{"formula": "BF + H⁻ channel of DEA to gaseous BHF", "xc": "B2GP-PLYP-D3(BJ)//ωB97X-D3(BJ)", "remark": "not checked against measurements", "thermodynamic energy threshold E_thr at 0 K [eV]": 1.61}
{"formula": "N on O's site in amorphous InGaZnO4 (cooled at 270 K/ps)", "case": "at an O site originally bonded to Ga at 1.84 Å, Zn at 2.05 Å, In at 2.14 Å, Zn at 2.18 Å, Fermi level at the conduction band minimum, against ½N2 and ½O2", "xc": "HSE06", "remark": "a learned potential made the glass; not checked against measurements, and a related check on crystals missed; a single hole may be bound too weakly; one site in one model", "formation energy of the defect in the 0 charge state [eV]": 4.93}
{"formula": "Al₀.₇₅Sc₀.₂₅N (wurtzite), B content 8.33% of cation sites", "case": "(0001) film, biaxial strain ε = -1%, one Al₃₂Sc₁₂B₄N₄₈ quasirandom cell, no domain walls", "xc": "LDA", "remark": "not checked against measurements", "e33 piezoelectric coefficient [C/m²]": 2.22, "e31 piezoelectric coefficient [C/m²]": -0.62, "e15 piezoelectric coefficient [C/m²]": -0.35, "piezoelectric stress constant e31,f of a clamped thin film [C/m²]": -1.76}
{"formula": "gas-phase dissociation InH2Me⁺ → InHMe⁺ + H", "xc": "ωB97M-V//ωB97X-D3(BJ)", "remark": "not checked against measurements", "0 K dissociation energy [eV]": 0.55}
{"formula": "InAs", "sg": "F4̄3m", "case": "1/2[11̄0](110) slip", "xc": "r2SCAN", "remark": "not checked against measurements", "unstable stacking-fault energy, also relaxed sideways [mJ/m²]": 1016, "fractional slip displacement at the energy maximum, with lateral as well as normal relaxation": 0.5}
{"formula": "GaN (wurtzite), Nd content 16.7% of cation sites", "case": "zero pressure, one Ga₄₀Nd₈N₄₈ SQS", "xc": "LDA", "remark": "not checked against measurements", "kt2 (electromechanical coupling) [%]": 3.5}
{"formula": "β-Si₃N₄", "case": "H replacing N, Wyckoff 2c, CN = 3 (Si), d_avg = 1.73 Å, growth conditions minimizing the formation energy, with μ_H − μ_H(element) = -0.71 eV and μ_N − μ_N(element) = -2.23 eV", "xc": "r²SCAN with HSE06 band edges", "remark": "an unsure finite-size correction; not checked against measurements", "ΔEf(q = -3) with the Fermi energy at the VBM [eV]": 18.68, "ΔEf(q = -4) with the Fermi energy at the VBM [eV]": 24.89}
{"formula": "STHs (O-O peroxide defect, q = +2) in a-In-Zn-O (In/Zn = 1/3)", "case": "on atoms within a few Å of an O site at the top of the valence band, originally bonded to Zn at 1.91 Å, Zn at 2.06 Å, Zn at 2.08 Å, In at 2.15 Å, Fermi level at the conduction band minimum, against the perfect film", "xc": "HSE06", "remark": "a learned potential made the glass; not checked against measurements, and a related check on crystals missed; one site in one model", "formation energy of the defect in the +2 charge state [eV]": 2.92}